Calculated properties

Ce2OSBr2 (Pmc21) by r2SCAN+rVV10 => electron effective mass along [100] 1.9 m_e, c-axis electron effective mass 2.1 m_e, conduction-band effective mass along b 30 m_e
C10H8F2O2 (P1) by r2SCAN+rVV10 => me* at 24° from a 2.1 m_e, me* at 24° from [1−11] 3.5 m_e, me* at 18° from [1−1−1] 8.7 m_e
Na3MoO3N (Pmn21) by r²SCAN => conduction-band effective mass along b 2.4 m_e, electron effective mass along [100] 2.5 m_e, c-axis electron effective mass 2.5 m_e
Ca5 N6 Ti2 (C2/c) by r²SCAN => conduction-band effective mass along b 0.41 m_e, me* at 7° from a 1.3 m_e, electron effective mass along a direction 7° from the reciprocal axis c* 1.9 m_e